First-principles data

RbHTe (space group P21/m, no. 11); HSE; effective mass of electrons: 0.35 mₑ
Mg2Zn2SSe3 (space group Fmm2, no. 42), (1,1) superlattice; HSE; mass density: 3.914 g/cm³; average nearest-neighbor distance ⟨dNN⟩: 2.435 Å; cell length a: 8.105 Å; length of lattice vector b: 8.140 Å; c: 11.53 Å; mean bond length at the Zn site for 4-fold coordination: 2.455 Å
Cr4In (space group I4/m, no. 87); r²SCAN (remark: not the ground state; doubtful); computed energy band gap: 0.00 eV
Ni6SnSb (space group P-6m2, no. 187), (1,1) superlattice; HSE; electronic density of states near the Fermi level (within about 0.4 eV): 0.415 states/eV per atom